Calculated properties

Crystal; Symmetry; Case; Functional; Remark; Result
Al₆Ge₅; R3̄c; silicon-on-aluminum substitution, 1 out of 24; vdW-DF2; doubtful: it includes the strain energy of another functional's geometry; substitution energy 1.51 eV
MgCd2HgTe4; I-4; -; MACE-MPA-0+D3(BJ) (machine-learned potential); -; "c44 17.85 GPa; Poisson's ratio (Voigt–Reuss–Hill average) 0.365; longitudinal acoustic velocity (polycrystalline average) 3.079 km s⁻¹; transverse sound velocity vt of the polycrystalline aggregate 1.420 km s⁻¹; Debye temperature from elastic constants 146.0 K"
Au7Ag2In2; C2/m; neutral Ag-on-Au antisite (10-fold site), 33-atom cell; DFT (r2SCAN); -; average DOS within approximately ±0.4 eV of the Fermi level 0.295 states/eV per atom
ordered Sn₀.₁₈₇₅Si₀.₈₁₂₅; Cm; neutral tin on the silicon site (site 3 of 13), 48-atom simulation cell, Sn-rich chemical potentials; DFT-PBEsol; -; ΔEf 0.18 eV
La₃PSe₂; Immm; (001) slab, 19.2 Å thin film; hybrid DFT (HSE06); -; average DOS within approximately ±0.2 eV of the Fermi level 0.366 states/eV per atom
Sr₂Co₃O₅; Immm; -; PET-OMat-S (machine-learned potential); -; mean atomic volume 13.1 Å³ per atom
Na3GaI4; I4/mmm; Si substituting for Ga, 1 in 4; DFT (r2SCAN); doubtful; "total spin magnetic moment of the cell 0.333 μB; largest atomic spin magnetic moment 0.183 μB"
La₄In₂O; I4/mmm; -; DFT-PBEsol; -; average DOS within approximately ±0.4 eV of the Fermi level 0.969 states/eV per atom
La3In2Ga2; C2/m; (010) surface, 10.4 Å film; optB88-vdW; -; calculated VBM–CBM gap 0.00 eV
KAg₃Cl₂F₄; Cmmm; -; DFT (r2SCAN); -; average distance between Cl and its 2 nearest neighbours 2.348 Å
WSnS₃Te; Imm2; -; PET-OMAD-S (machine-learned potential); -; lowest zone-centre optic mode frequency (negative when imaginary) 45.56 cm⁻¹
PrGeSi; Imma; -; rMS-RPBEl; doubtful: it includes the strain energy of another functional's geometry; formation enthalpy -0.69 eV/atom
Ni₃Au₃Te₈; R3̄m; copper-on-gold substitution (6-fold site), 1 out of 6; WC; doubtful: it includes the strain energy of another functional's geometry; substitution energy -0.03 eV
MAX-phase Mo₂GaC; -; -; r2SCAN+rVV10; -; average DOS within approximately ±0.4 eV of the Fermi level 0.547 states/eV per atom
Sc₄Ru₃Pd; P4/mmm; neutral ruthenium-site vacancy (site 3 of 3), 32-atom simulation cell; r2SCAN-L; -; average DOS within approximately ±0.4 eV of the Fermi level 0.527 states/eV per atom
Rb₂K₂CdP₂; R3̄m; strontium-on-rubidium substitution, 1 out of 8; hybrid DFT (HSE06); doubtful: the cells may be in different spin or electronic states, so their differences needn't come from the stated change; calculated widest DOS gap near the Fermi level EF 0.822 eV